First-principles data

When Al5H9 (space group I4mm) is calculated with rev-vdW-DF2, the density is 0.954 g/cm³, the mean distance to the nearest neighbour is 1.632 Å, the lattice constant a is 8.978 Å, the lattice constant c is 6.221 Å and the mean distance from the Al site to its first shell of neighbours is 1.580 Å.